Calculated properties

r2SCAN+rVV10 gives cesium silver gold phosphide (Cs$_4$AgAuP$_2$) (C2/m, monoclinic) an energy of formation of -0.5 eV per atom.